First-principles data

compound	symmetry	method	mean distance from the Ga site to its 4 nearest neighbours [Å]
GaB₃N₄	Pm	r2SCAN	1.906
GaSCl	P2₁/m	HSE06+D3	2.276